Computed values

Task: estimate the transition-state theory with Eckart tunneling on ωB97M-V//ωB97X-D3(BJ) result for the exchange reaction YCl3(g) + SiH2I2(g) → YCl2I(g) + SiH2ClI(g) (remark: not checked against measurements).
Answer: log10 of the rate constant in cm³ molecule⁻¹ s⁻¹ (100 °C, high-pressure limit) -17.0, log10 of the rate constant in cm³ molecule⁻¹ s⁻¹ (200 °C, high-pressure limit) -16.5, log10 of the rate constant in cm³ molecule⁻¹ s⁻¹ (300 °C, high-pressure limit) -16.3 and log10 of the rate constant in cm³ molecule⁻¹ s⁻¹ (400 °C, high-pressure limit) -16.0